Crystal  Space group  Functional  Formation energy [eV per atom]
TlSeS2  P1  r²SCAN+rVV10  -0.1
TiPd8Zn2  C2/m  DFT (r2SCAN)  -0.5
RbSrPS4  P21/m  r²SCAN+rVV10  -1.4
K2EuTa5O15  Pbam  DFT (r2SCAN)  -3.1